Calculated properties

Crystal  Space group  System  Functional  ¹³C isotropic hyperfine parameter a_iso [MHz]  Axial component b of the carbon-13 hyperfine tensor (A∥ = a + 2b) [MHz]  N↑ − N↓ in the atom's Voronoi cell [electrons]  Spin-up minus spin-down s occupation in the atom's PAW sphere [electrons]  p contribution to the site's PAW-sphere spin magnetisation [electrons]
4H-SiC  P63mc  carbon self-interstitial adjacent to interstitial oxygen (C_i–O_i), 4H polytype, charge +1, spin 1/2, about Cs symmetry, nucleus: C with 1 O at 1.46 Å, 1 C at 1.48 Å and 2 Si at 1.86 Å, 1.48 Å from the atom with the most spin  HSE  -21.0  4.05  0.036  -0.003  0.004